Calculated properties

compound, symmetry, case, functional, remark, result
pair of neutral Ge and Kr atoms in vacuum, -, "lowest electronic state found, relative to the separate atoms", scalar-relativistic PBE0, not checked against measurements, E_int at R = 0.6 Å 1051.4 eV; E_int at R = 0.7 Å 584.2 eV; E_int at R = 0.8 Å 342.0 eV; E_int at R = 0.9 Å 212.8 eV; E_int at R = 1 Å 138.6 eV; E_int at R = 1.1 Å 92.79 eV
"AB-type thermal ALD of Rh on Rh(111) (A = Rh(EtCp)(chd), B = N2O)", -, "doses: 10 Pa for 2 s then 100 Pa for 10 s, with 5 s purges, chd: 1,3-cyclohexadiene", a mean-field microkinetic model on rev-vdW-DF2 (worse than guessing on published processes), "this model missed its lab check; the model has no sink for the precursor's carbon, so any that stays limits growth; no sign that the precursor is stable; the precursor may go on decomposing, so the real window may end far lower; the film may be impure", upper edge of the ALD window within the scanned range of 50 to 400 °C 400 °C
BH2OH* fragmentation step giving BH2* + OH* on an Mo(111) slab, -, -, optB88-vdW//rev-vdW-DF2, the same calculation in rev-vdW-DF2 missed its lab check, transition-state energy relative to the adsorbed reactant 0.34 eV; TS energy vs. gas-phase reactant -1.41 eV
gas-phase reaction GaMe3 + H2O → GaMe2(OH) + CH4, -, -, transition-state theory on CCSD(T)//PBE0-D3(BJ), not checked against measurements; the barrier from the reactants' complex may be much higher, "log10(k′/s⁻¹), with k′ the pseudo-first-order rate constant at 100 Pa co-reactant and 200 °C -3.1; log10(k′/s⁻¹), with k′ the pseudo-first-order rate constant at 100 Pa co-reactant and 300 °C -2.1; log10(k′/s⁻¹), with k′ the pseudo-first-order rate constant at 100 Pa co-reactant and 400 °C -1.3"
interstitial F in amorphous In-Zn oxide (In:Zn = 5:1), -, "Fermi level at the conduction band minimum, against ½F2", HSE06 (relaxed in HSE06), a learned potential made the glass; not checked against measurements, SD of E_form over sites (charge state -1) 0.27 eV
one Ca atom on free-standing pristine monolayer h-BN, -, -, rev-vdW-DF2 on r2SCAN+rVV10 geometries, not checked against measurements, cross-layer diffusion barrier starting at the landing site 7.70 eV
vapor-phase conversion of MoOCl3 and BH3 into MoH(O)Cl2 and BH2Cl by exchange of ligands, -, -, transition-state theory with Eckart tunneling on r2SCAN-D4//ωB97X-D3(BJ), "not checked against measurements; in ωB97M-V at 300 °C it's limited by collisions, so only an upper bound; overstated, as the saddle lies below the reactants", common logarithm of the high-pressure limiting rate coefficient in cm³ molecule⁻¹ s⁻¹ at 100 °C -9.2; common logarithm of the high-pressure limiting rate coefficient in cm³ molecule⁻¹ s⁻¹ at 200 °C -9.2; common logarithm of the high-pressure limiting rate coefficient in cm³ molecule⁻¹ s⁻¹ at 300 °C -9.2; common logarithm of the high-pressure limiting rate coefficient in cm³ molecule⁻¹ s⁻¹ at 400 °C -9.3
gas-phase dissociation SiH(NMe2) → Si(NMe2) + H, -, -, r2SCAN-D4//ωB97X-D3(BJ), not checked against measurements, bond cleavage energy at 0 K 3.06 eV
free-standing (110) film of 10 cation layers cut from zinc blende (F-43m) AlN, -, "indexed on a 4.4 × 4.4 × 4.4 Å cell, bare", r2SCAN+rVV10, not checked against measurements, "effective coordination number in cation layer 1 from the surface, averaged over both faces 3.0; effective coordination number in cation layer 2 from the surface, averaged over both faces 4.0; effective coordination number in cation layer 3 from the surface, averaged over both faces 4.0; effective coordination number in cation layer 4 from the surface, averaged over both faces 4.0; effective coordination number in cation layer 5 from the surface, averaged over both faces 4.0"
gas-phase dissociation Zn(CH2tBu)Cl → Zn(CH2tBu) + Cl, -, -, B2GP-PLYP-D3(BJ)//ωB97X-D3(BJ), not checked against measurements, bond cleavage energy at 0 K 4.61 eV
reaction Ru(Me-amd)2* → Ru(CH3NC(CH3)NCH2)(Me-amd)* + H* on Ru(0001), -, "Me-amd: N,N'-dimethylacetamidinate", rev-vdW-DF2, this method puts whole depositions too far uphill, ΔEr (each adsorbed species calculated separately) -0.43 eV
Hf3Si2, "P4/mbm, tetragonal", r2SCAN structure, PBEsol + Boltzmann transport with a constant mean free path, the same calculation in r2SCAN missed its lab check; a component's sign depends on the scattering that is assumed, "normal Hall coefficient at 295 K (low field along a, negative for n-type conduction) 1.67 ×10⁻¹⁰ m³/C; ordinary Hall coefficient R0 in the low-field limit (T = 295 K, H ∥ c, negative for electrons) 1.49 ×10⁻¹⁰ m³/C; ordinary Hall effect (OHE) coefficient averaged over orientations at 295 K (weak field, negative for electrons) 1.61 ×10⁻¹⁰ m³/C"
the gas-phase reaction ZnMeI → ZnI + Me, -, -, a collision-limit estimate on ωB97M(2)//PBE0-D3(BJ), not checked against measurements, upper bound on log10(k∞/s⁻¹) at 200 °C -16.0; upper bound on log10(k∞/s⁻¹) at 300 °C -10.1; upper bound on log10(k∞/s⁻¹) at 400 °C -5.9
"Si(111) with a full layer of H, one on each top Si atom", -, "etch step (*Si)Ge(OH)3 + H2O(g) → *SiH + Ge(OH)4(g) (H2O breaking the last Ge-Si back bond), 1.15 nm² cell", ωB97M-V//r2SCAN+rVV10 with a CCSD(T) cluster correction, not checked against measurements, "adsorption energy before reaction (negative if bound) -0.45 eV; E_rxn, isolated reactants to isolated products 0.21 eV; reaction energy from the separated reactants to the adsorbed products, before desorption -0.04 eV; desorption energy of the gaseous reaction product 0.25 eV"
InGaZnO4 in a low-density amorphous state at 5.24 g/cm³, -, "O atom (bonded to 2 In and 1 Zn; 3.41 Å from the defect) at an O vacancy holding two H (charge +2; as one H on metal and a hydroxyl; the missing O was bonded to 2 In and 2 Zn; nearest metals Zn at 1.9 Å, Zn at 2.0 Å, In at 2.3 Å, In at 2.7 Å and Ga at 3.5 Å)", r²SCAN, such values missed their lab check; a learned potential made the glass, C_Q(¹⁷O) 6.24 MHz; EFG asymmetry parameter η 0.32
hydroxylated monoclinic HfO2(-111) with 2.3 terminal and 2.3 bridging OH/nm², -, "reaction O-Hf(NMe2)3* → O-HfH(NMe2)2* + MeN=CH2 (β-hydride elimination; following O-H* + Hf(NMe2)4 → O-Hf(NMe2)3* + HNMe2; the grafted Hf is bonded to two O of the surface), 1.31 nm² cell", transition-state theory on RPBE//r2SCAN+rVV10, not checked against measurements; the products lie above the transition state; the saddle may be that of another motion, log10 k (k in s⁻¹) at 100 °C -14.8; log10 k (k in s⁻¹) at 200 °C -9.0; log10 k (k in s⁻¹) at 300 °C -5.3; log10 k (k in s⁻¹) at 400 °C -2.6
pair of neutral Cu and Pt atoms in vacuum, -, "lowest electronic state found, head-on collision, by centre-of-mass energy", scalar-relativistic MP2, "not checked against measurements; lacks spin-orbit coupling, which matters here; less sure, as one determinant describes the pair poorly", distance of closest approach at 30 eV 1.349 Å
"aqueous conversion of [Ni(C2H7NO)2(H2O)2]²⁺ (octahedral, triplet, ligand bound by 2 alcohol OH and 2 amine N, protonated at coordinated alcohol O ×2) to [Ni(C2H7NO)2(H2O)3]²⁺ (octahedral, triplet, ligand bound by 2 alcohol OH and 1 amine N, protonated at coordinated alcohol O ×2)", -, "balanced by liquid water; ligand, in any protonation state: ethanolamine", LC-ωPBE-D3(BJ)/SMD//B3LYP-D4 with no outer waters, not checked against measurements, Gibbs energy change under standard-state conditions at 25 °C 38.3 kJ/mol
"TiN(111), with a full layer of O in the places of the next N, after adsorbing 12.9 F per nm²", -, 0.93 nm² cell, r2SCAN+rVV10, "a rebuilt layer, which a real surface needn't reach", vacuum level relative to the Fermi level 6.75 eV; change in work function from the unmodified surface 1.12 eV
amorphous Al2O3 with 7.2 F per nm², -, surface Al atom (bonded to 4 O; 2.9 Å below the surface's top heavy atom; one of 2 alike), PBEsol ΔSCF on r2SCAN+rVV10 geometries, "its lab check passed, but had no case like this; one small patch, and a learned potential made the glass; the surface is metastable, as it has a lower form; its calibration, in a metal, may not carry over", vacuum-referenced Al 2p3/2 core-level binding energy calibrated against one experimental peak 80.31 eV
reaction cyclo[CCHCHCHCH]* → cyclo[CCHCCHCH]* + H* on N-terminated ε-TaN(10-11), -, -, harmonic transition-state theory on optB88-vdW//rev-vdW-DF2, the same calculation in rev-vdW-DF2 missed its lab check on barriers, log10 k_fwd (s⁻¹) at 200 °C -4.3; log10 k_fwd (s⁻¹) at 300 °C -1.4; log10 k_fwd (s⁻¹) at 400 °C 0.8; log10 of the backward rate constant in site⁻¹ s⁻¹ at 300 °C and unit coverages -0.4
SiI2OC(CH3)(CHC(CH3)(O))(ads) → acac(ads) + SiI2(ads) on CoSi(100) (Co/Si-terminated), -, acac: acetylacetonate, optB88-vdW//rev-vdW-DF2, not checked against measurements; an adsorbate has partly split, ΔEr (each adsorbed species calculated separately) -0.02 eV
COS on clean RuAl(110), -, "coverage 1.00 per nm², intact", rev-vdW-DF2, "the same calculation in r2SCAN+rVV10 missed its lab check; at best metastable, as a reacted form is lower in r2SCAN+rVV10", binding energy to the surface (negative if bound) -1.77 eV
decomposition of chemisorbed or physisorbed CHNH2 to surface-bound CNH2 and H on Hf/N-terminated HfN(100), -, -, harmonic transition-state theory on r2SCAN+rVV10//rev-vdW-DF2, the same calculation in rev-vdW-DF2 missed its lab check on barriers; the program warned about an electronic state, log10 k_fwd (s⁻¹) at 200 °C 0.2; log10 k_fwd (s⁻¹) at 300 °C 2.4; log10 k_fwd (s⁻¹) at 400 °C 4.0; log10 of the backward rate constant in site⁻¹ s⁻¹ at 300 °C and unit coverages 4.3
reaction Al(CH3CH(CH2)CH3)3I* → Al(CH3CH(CH2)CH3)2I* + CH3CH(CH2)CH3* on Al-terminated θ-CuAl2(001), -, -, harmonic transition-state theory on r2SCAN+rVV10//rev-vdW-DF2, "the same calculation in rev-vdW-DF2 missed its lab check on barriers; only an estimate, as no saddle converged", log10 k_fwd (s⁻¹) at 200 °C 8.7; log10 k_fwd (s⁻¹) at 300 °C 9.4; log10 k_fwd (s⁻¹) at 400 °C 10.0; log10 of the backward rate constant in site⁻¹ s⁻¹ at 300 °C and unit coverages 4.4
SiH3 adlayer on Si-terminated MnP-type RhSi(011) (b < a < c), -, 1.58 nm² cell, r2SCAN+rVV10//rev-vdW-DF2, not checked against measurements, "average formation energy per adsorbate at a coverage of 2.5 nm⁻², relative to gas-phase SiH4 and H2 -1.22 eV; average formation energy per adsorbate at a coverage of 3.8 nm⁻², relative to gas-phase SiH4 and H2 -1.11 eV; average formation energy per adsorbate at a coverage of 5.1 nm⁻², relative to gas-phase SiH4 and H2 -1.03 eV; average formation energy per adsorbate at a coverage of 6.3 nm⁻², relative to gas-phase SiH4 and H2 -0.93 eV; average formation energy per adsorbate at a coverage of 7.6 nm⁻², relative to gas-phase SiH4 and H2 -0.78 eV; average formation energy per adsorbate at a coverage of 10.1 nm⁻², relative to gas-phase SiH4 and H2 -0.52 eV"
pair of neutral H and Li atoms in vacuum, -, lowest electronic state found, scalar-relativistic r2SCAN, -, HOMO energy at 0.05 Å -5.69 eV; HOMO energy at 0.07 Å -5.65 eV; HOMO energy at 0.1 Å -5.60 eV; HOMO energy at 0.125 Å -5.55 eV; HOMO energy at 0.15 Å -5.48 eV; HOMO energy at 0.2 Å -5.31 eV
In2O3 in the amorphous state, -, "In atom (bonded to 7 O at 2.18 to 2.42 Å), defect-free, quenched sample 1", r2SCAN with semicore states, "such values missed their lab check, which had only other elements; a learned potential made the glass", ¹¹⁵In C_Q -147 MHz
"one Li atom on free-standing single-layer trigonal-prismatic (1H) MoS2 with one top-face S vacancy, at 2% biaxial tensile strain", -, -, r2SCAN+rVV10, this method missed its lab check, "E_bind at the most favourable binding site, free-atom reference, positive when bound 2.87 eV; saddle-point energy for passing through, measured from the free-atom limit 1.31 eV; most favourable site energy per Li atom relative to bulk Li -1.25 eV; E_f of the penetration transition state (μ_Li = bulk Li) 2.93 eV; energy at the global minimum site vs. adatom on the pristine sheet -0.64 eV; energy of the penetration transition state referenced to the adatom on the pristine sheet 3.54 eV"
α-cristobalite SiO2(101) with 4.9 single silanols per nm², -, "reaction O-SiH(NMe2)2* + O → O-Si(NMe2)2* + OH (hydrogen abstraction by a radical; following O-H* + SiH(NMe2)3 → O-SiH(NMe2)2* + HNMe2; the grafted Si is bonded to one O of the surface), 1.63 nm² cell", RPBE//r2SCAN+rVV10, not checked against measurements, "energy of the separated products relative to the separated reactants, at the best site found -0.67 eV"
amorphous In-Ga-Zn oxide (In:Ga:Zn = 2:1:2), -, "In atom (bonded to 6 O at 2.12 to 2.37 Å), defect-free, quenched sample 4", LAK on r2SCAN geometries, "such values missed their lab check, which had only other elements; a learned potential made the glass", ¹¹⁵In C_Q 249 MHz
interstitial hydrogen near the interfaces of Si3N4 with the two polar faces of Al0.25Ga0.75N, -, "1.4 Å into the amorphous Si3N4 from interface 1, the metal face, (0001), of Al0.25Ga0.75N against Si3N4, bonded to 1 N at charge +1, bonded to 1 Si at charge -1", r²SCAN, "one site in one model; one charge is only metastable; the H stays a proton, with its electrons on the stack's own atoms; the same calculation in HSE06 missed its lab check", "Et − Ev (+1/0), Al0.25Ga0.75N 3.31 eV"